According to WC, ordered ZnTe₀.₇₅S₀.₂₅ (space group P-43m) (remark: doubtful: it includes the strain energy of another functional's geometry) has a mixing enthalpy with respect to F-43m ZnS and F-43m ZnTe of 43.07 meV atom⁻¹.